Simulation summary

With ωB97M-V//r2SCAN+rVV10, we obtain for NEt3 adsorbed on dried amorphous SiO2, with strained, exposed Si and 1.4 free OH per nm² (molecular adsorption, coverage 0.69 nm⁻²) (remark: the same calculation in r2SCAN+rVV10 missed its lab check; one small patch, and a learned potential made the glass; the surface is metastable, as it has a lower form) an adsorption energy, defined as E(adsorbate/surface) − E(surface) − E(free adsorbate) of -1.89 eV.